* 21R-carborundum (R3m, #160), pressure: 4 GPa: r2SCAN calculated bandgap 2.22 eV [experiment: SiC (21R, R3m) at ambient pressure: band gap 2.86 eV (exciton energy gap, at 4.2 or 6 K)]